Calculated properties

PBE gives AsGdLaTe (space group P21/m) a density of 6.92 g/cm³, an energy above competing phases of -27 meV/atom, a cohesive energy of 4.92 eV/atom and a states at Fermi level of 0.63 per eV per atom.

r²SCANh gives FO5TlZr2 (space group Cm) a calculated band gap of 4.01 eV.

r²SCAN+U gives CuMnWCl6 (space group P3) (remark: the magnetic order is undecided) a largest atomic moment of 4.44 μB, a magnetisation of 0.11 T and a lead of parallel spins over the best other order of -6.5 meV per magnetic atom.

r2SCAN predicts that Ag4Hf3Sn4 (space group P-43m) has a net moment of 0.00 μB per atom.

r²SCAN+U predicts that CoCsF7Ni (space group P4mm) has a volume of 14.8 Å³ per atom.

r²SCAN+rVV10 gives RbRh2Te2 (space group I4/mmm) (remark: the magnetic order is undecided) a largest atomic moment of 0.34 μB, a magnetisation of 0.07 T, a size of the spin polarisation at Fermi level of 22 % and a lead of parallel spins over the best other order of 0.1 meV per magnetic atom.

r2SCAN predicts that Ag3Th7 (space group P63mc) (without spin polarization) has an energy of formation of 0.02 eV per atom.

r²SCAN+rVV10 predicts that tetragonal lithium metaborate has a density of 2.92 g/cm³, an energy above competing phases of -42 meV/atom and a cohesive energy of 6.01 eV/atom. Measurements on LiBO2 (phase not stated) find a density of 2.18 g/cm³ (298 K, monoclinic).